{"compound": "reaction N(CH₃)₃* + O* → CH₃N(CH₂)CH₃* + OH* on the Ru(0001) surface", "method": "harmonic transition-state theory on rev-vdW-DF2", "remark": "this method missed its lab check on barriers", "log₁₀(k_1/s⁻¹), forward step, per site with θ = 1 for each adsorbed reactant, T = 200 °C": -2.3, "log₁₀(k_1/s⁻¹), forward step, per site with θ = 1 for each adsorbed reactant, T = 300 °C": 0.3, "log₁₀(k_1/s⁻¹), forward step, per site with θ = 1 for each adsorbed reactant, T = 400 °C": 2.2, "log10 of the backward rate constant in site⁻¹ s⁻¹ at 300 °C and unit coverages": 2.7}
{"compound": "the reaction CH3C* → CH3* + C* on Mo(110)", "method": "harmonic transition-state theory on optB88-vdW//rev-vdW-DF2", "remark": "the same calculation in rev-vdW-DF2 missed its lab check on barriers", "lg(k_fwd/s⁻¹) at 200 °C": -2.9, "lg(k_fwd/s⁻¹) at 300 °C": -0.2, "lg(k_fwd/s⁻¹) at 400 °C": 1.7, "log10 of the backward rate constant in site⁻¹ s⁻¹ at 300 °C and unit coverages": 0.0}
{"compound": "the reaction HCN* → CN* + H* on Rh(211)", "method": "harmonic transition-state theory on RPBE//rev-vdW-DF2", "lg(k_fwd/s⁻¹) at 200 °C": 11.0, "lg(k_fwd/s⁻¹) at 300 °C": 11.5, "lg(k_fwd/s⁻¹) at 400 °C": 11.8, "log10 of the backward rate constant in site⁻¹ s⁻¹ at 300 °C and unit coverages": 6.7, "log10 of the reactive sticking probability at 300 °C": 0.0}
{"compound": "reaction CH₃NC(CH₃)NCH₂* + O* → CH₃NC(CH₃)NCH* + OH* on the Ir(111) surface", "method": "harmonic transition-state theory on rev-vdW-DF2", "remark": "this method missed its lab check on barriers", "log₁₀(k_1/s⁻¹), forward step, per site with θ = 1 for each adsorbed reactant, T = 200 °C": -0.1, "log₁₀(k_1/s⁻¹), forward step, per site with θ = 1 for each adsorbed reactant, T = 300 °C": 2.2, "log₁₀(k_1/s⁻¹), forward step, per site with θ = 1 for each adsorbed reactant, T = 400 °C": 3.8, "log10 of the backward rate constant in site⁻¹ s⁻¹ at 300 °C and unit coverages": 5.0}